When Sb3AsTe6 (space group P2_1/m, No. 11) is calculated with r²SCAN+rVV10, the elastic modulus c44 is 1.7 GPa, the elastic modulus c55 is 11.5 GPa, the elastic modulus c66 is 22.0 GPa, the elastic modulus c15 is 5.6 GPa, the elastic modulus c25 is 2.5 GPa and the elastic modulus c35 is -4.7 GPa. We ran HSE06 on BiSF (space group P6_3/mmc, No. 194) and found that its calculated min. direct gap is 2.46 eV, its calculated Eg^SOC is 1.38 eV and its calculated spin-orbit-corrected direct band-gap energy is 1.89 eV. When Y6As2PTe3 (space group C2/m, No. 12) is calculated with r²SCAN+rVV10, the 450 nm reflectance is 29 %, the 550 nm reflectance is 26 %, the 633 nm reflectance is 24 % and the 650 nm reflectance is 23 %. We ran r²SCAN on Ca2Pd3AuSb4 (space group P-4m2, No. 115) and found that its spectral extent of optical hyperbolicity is 0.00 eV and its average interband ε₂ between 800 and 2500 nm is 35.